Simulation summary

triclinic Co(VO)2(PO4)2·4H2O (P-1), temp. 300 K by r²SCAN+U => median mean free path of heat carriers 8.5 nm, median phonon scattering time for heat-carrying modes 3.6 ps
monoclinic silver zinc phosphate (P21/c), temp. 300 K by r2SCAN meta-GGA => median mean free path of heat carriers 8.2 nm, median phonon scattering time for heat-carrying modes 4.5 ps
orthorhombic Cu1 In1 O5 P1 (Pnma), temp. 600 K by r2SCAN meta-GGA => median mean free path of heat carriers 18 nm, median phonon scattering time for heat-carrying modes 4.1 ps
monoclinic lithium manganese hydroxysulfate (P21/c), temp. 300 K by r²SCAN+U => median mean free path of heat carriers 21 nm
triclinic Ag1 Ni1 O8 S2 (P-1), temp. 300 K by r²SCAN+U => median mean free path of heat carriers 4.6 nm, median phonon scattering time for heat-carrying modes 2.6 ps
triclinic B4 Ca1 F2 O6 (P-1), temp. 300 K by r2SCAN meta-GGA => median mean free path of heat carriers 3.5 nm, median phonon scattering time for heat-carrying modes 1.6 ps
monoclinic Mg1 Mn1 O12 P4 (C2/c), temp. 600 K by r²SCAN+U => median mean free path of heat carriers 1.8 nm, median heat-carrier speed 2.5 km/s, median phonon scattering time for heat-carrying modes 0.85 ps
cubic Cd1 Cu3 O12 Ti4 (Im-3), temp. 300 K by r2SCAN meta-GGA => median mean free path of heat carriers 2.8 nm, median phonon scattering time for heat-carrying modes 0.84 ps
Na2Ca3B5O8(SO4)2(OH)2Cl (C2/c), at 300 K by r2SCAN meta-GGA => median mean free path of heat carriers 9.2 nm, median phonon scattering time for heat-carrying modes 3.0 ps
monoclinic palladium(II) disulfate (P21/c), temp. 300 K by r2SCAN meta-GGA => median mean free path of heat carriers 33 nm, median phonon scattering time for heat-carrying modes 12 ps
monoclinic uranyl metaborate (C2/c), temp. 300 K by r²SCAN+rVV10 => median mean free path of heat carriers 7.9 nm, median phonon scattering time for heat-carrying modes 3.2 ps
Sr3Co(CN)3 (P63/m), at 300 K by r2SCAN meta-GGA => median mean free path of heat carriers 19 nm